First-principles data

| compound | space group | case | method | surface energy [J/m2] |
|---|---|---|---|---|
| YCu2Zn(100) surface | Pnma, no. 62 | t_film = 6.8 Å | r²SCAN+SOC | 1.5 |
| Hf3ZrBi2P2 | P3m1 | (11-20) surface, 5.7 Å film | r2SCAN | 1.4 |